Calculations on a neutral germanium self-interstitial (Ge_i) in monoclinic Ge7Si3C4 [Cm, no. 8] (42-atom host supercell) with r2SCAN yield an electronic DOS in a window of about ±0.4 eV centered on the Fermi energy of 0.155 states/eV per atom.